Computed values

crystal & system & functional & remark & result \\
\hline
polar o-phase (Pca21) ZrO2 (011) film with 8 layers of metal ions and vacuum on both sides & polar axis [001], NH3-covered surfaces (1 NH3/38 Å² each) & PBEsol on r2SCAN+rVV10 geometries & not checked against measurements; includes the effect of the field from its faces' net charge; the bare film is only metastable; it may have no barrier to the lower form; only metastable & energy change from the bare film (per NH3 taken up, negative if favorable) -1.100 eV \\
vacuum-separated Hf0.5Zr0.5O2 (110) slab containing 6 cation planes and constructed from the tetragonal structure (space group P42/nmc) & orientation given in the axes of a 3.6 × 3.6 × 5.2 Å cell, Hf planes alternating with Zr planes, 2 HF per surface, in-plane cell area 26 Å² & LDA on r2SCAN+rVV10 geometries & not checked against measurements; the bare film is only metastable; it may have no barrier to the lower form; only metastable & energy change from the bare film (per HF taken up, negative if favorable) -2.802 eV \\
vacuum-separated HfO2 (100) slab containing 6 cation planes and constructed from the antipolar orthorhombic structure (space group Pbca) & indexed with a = 10.0 Å, b = 5.2 Å, c = 5.0 Å, 2 × (O → NH) per 26 Å² on each surface & HSE06 on r2SCAN+rVV10 geometries & not checked against measurements; the bare film is only metastable & energy change from the bare film (per O replaced by NH, taking up NH3 and giving off H2O, negative if favorable) 0.804 eV \\